Computed values

| Formula | Case | Method | Remark | Result |
|---|---|---|---|---|
| α-cristobalite SiO2(101) with 2.4 OSiMe3 and 2.4 OH per nm² | C atom (in a molecule with no bond to the surface; bonded to 3 H and C) of intact adsorbed acetic acid, coverage 0.61 per nm² | HSE06 ΔSCF on r²SCAN+rVV10 geometries | its lab check passed, but had no case like this; one of several forms of this termination; at best metastable, as a reacted form is lower | C 1s XPS binding energy referred to the vacuum level of the surface before adsorption and calibrated to a single measured peak 290.63 eV |
| Ru(0001)-p(2×2)-O (θ = 1/4, hcp sites) | C atom (bonded to O and S, and to 3 Ru of the surface) of intact adsorbed COS, coverage 0.99 per nm² | RPBE ΔSCF on r²SCAN+rVV10 geometries | its lab check passed, but had no case like this; partly dissociated, with a bond stretched by over 18%; at best metastable, as a reacted form is lower | C 1s core-level binding energy relative to EF (calibrated against one experimental peak) 285.51 eV |
| hydroxylated monoclinic HfO2(-111) surface (2.3 terminal OH/nm², 2.3 bridging OH/nm²) | C atom (bonded to H, C and N; 1.5 Å above the adsorbate-free surface's top heavy atom) of intact adsorbed imidazole, coverage 0.76 per nm² | HSE06 ΔSCF on r²SCAN+rVV10 geometries | its lab check passed, but had no case like this | C 1s XPS binding energy referred to the vacuum level of the surface before adsorption and calibrated to a single measured peak 291.29 eV |